DFT results

## an extra Sc atom in amorphous Al2O3, charge +2, Fermi level at mid-gap, mean over cells' lowest sites
r2SCAN+rVV10 on r2SCAN geometries results
remark: not checked against measurements; a learned potential made the glass; an electronic state is unsure; charge or spin leaves the guest in some cells
solution energy (against bulk Sc): -2.56 eV
solution energy (against a free Sc atom): -6.75 eV